First-principles data

At the RPBE//rev-vdW-DF2 level, an adlayer of atomic C on Si/Ti-terminated C54-TiSi2(131) (axes a < b < c) (1.11 nm² cell) (remark: not checked against measurements; the surface itself rearranges; may be far too high, as forms that rebuild the surface were set aside) shows a ΔEf per adsorbate at 10.0 nm^-2 vs. CH₄(g) and H₂(g), mean of 2.30 eV.

According to rev-vdW-DF2, (CH₃)₃CN adsorbed on Mo(111) (1.2 nm² cell) (remark: not checked against measurements; the surface itself rearranges; a forced packing, past saturation) has an adlayer energy of formation normalized per adsorbate, 5.8 adsorbates per nm², reference gases CH₄, NH₃ and H₂ of 3.47 eV.

At the RPBE//rev-vdW-DF2 level, atomic hydrogen overlayer on the ruthenium (101̄5) surface (1.35 nm² cell) shows a mean formation energy per adsorbate at 17.7 per nm², against H₂(g) of -0.35 eV, a mean formation energy per adsorbate at 20.7 per nm², against H₂(g) of -0.29 eV and a mean formation energy per adsorbate at 23.6 per nm², against H₂(g) of -0.24 eV.